DFT results

Au4 Bi1 K8 P2 Sb1 [Imm2] / DFT-LDA (remark: doubtful: it includes the strain energy of another functional's geometry) / formation energy: -0.42 eV per atom